First-principles data

Compound	Space group	Method	Remark	Result
RbK2AuSi4	Pmmn, #59	r2SCAN+rVV10	-	net moment 0.00 μB/atom
NaPrMn2O6	R32, #155	DFT-r2SCAN	4f moments left out	largest atomic moment 2.39 μB; magnetisation 0.00 T; lead of parallel spins over the best other order -63 meV per magnetic atom